Simulation summary

Task: estimate the MACE-MPA-0+D3(BJ) (machine-learned potential) result for hafnium nitride bromide (HfNBr) (space group R-3m, rhombohedral) (in the HfNCl lattice) (remark: without LO-TO splitting).
Answer: highest-frequency Γ mode without LO–TO splitting 605 cm-1